Computed values

* Cu monomer on Ru(0001) with a quarter of the first-layer atoms replaced by Pd: r2SCAN+rVV10 (remark: the added element's arrangement is assumed) distance to the nearest Ru atom (at the easiest hop's saddle) 2.38 Å, height above the clean surface's outermost atom (at the easiest hop's saddle) 1.87 Å, Bader charge (at the easiest hop's saddle) 0.12 e, magnitude of its Hirshfeld spin moment (at the easiest hop's saddle) 0.00 μB